Computed values

| Compound | Symmetry | Method | D(E) averaged from about 0.4 eV below to about 0.4 eV above EF [states/eV per atom] |
|---|---|---|---|
| Li9Pb4 | P6_3/mmc | r2SCAN | 0.249 |